Calculated properties

Task: estimate the rev-vdW-DF2 result for Al(CH3)2 adsorbed on Al-terminated RuAl(100) precovered with 2.5 Me-amd per nm² (1.61 nm² cell, Me-amd: N,N'-dimethylacetamidinate).
Answer: shortest Al_ads–Al_surf distance 2.54 Å, shortest adsorbate-to-substrate Al–Ru bond distance 2.60 Å, shortest adsorbate-to-substrate C–Al bond distance 2.27 Å, r_max(Al–C), adsorbate-internal bonds 2.14 Å and r_max(C–H), adsorbate-internal bonds 1.11 Å